Simulation summary

ferroelectric orthorhombic HfO2, Si_Hf-N_O pair, ground-state structure at each charge state q by DFT-HSE06 (remark: not checked against measurements) → Ω_rel for q = -1 with EF at the valence-band maximum 3.7 Å^3, charge-state -1 relaxation volume, Fermi level pinned to the conduction band edge 2.3 Å^3, biaxial strain coefficient of the formation energy ((001) plane, tensile strain positive) in charge state -1, Fermi energy at the valence-band maximum -104 meV/%, strain derivative of the defect formation energy under uniaxial tension along [100], charge state -1, Fermi level at the VBM -43 meV/%
4H-SiC [P63mc], Te on Si's site next to a vacancy of Si, in the lowest form on its migration path by DFT-r2SCAN (remark: not checked against measurements) → Ω_rel for q = -2 with EF at the valence-band maximum 5.7 Å^3, charge-state -2 relaxation volume, Fermi level pinned to the conduction band edge 5.0 Å^3
diamond cubic Si [Fd-3m], point defect Ni_Si, ground-state structure at each charge state q by DFT-HSE06 (remark: the spin is unsure) → Ω_rel for q = -1 with EF at the valence-band maximum -7.4 Å^3, charge-state -1 relaxation volume, Fermi level pinned to the conduction band edge -4.5 Å^3, min. slope of formation energy vs. (001) biaxial tensile strain across orientational variants of the defect, q = -1, EF = VBM -66 meV/%, upper bound over defect orientations of the formation energy change per unit tensile biaxial strain in the (001) plane, charge -1, Fermi level at VBM 118 meV/%, strain sensitivity of the defect formation energy under [110] uniaxial tensile stress, signed minimum over orientations (q = -1, Fermi level at VBM) -72 meV/%, maximum strain derivative of the defect formation energy over orientations, uniaxial tension along [110], charge state -1, Fermi level at the VBM 55 meV/%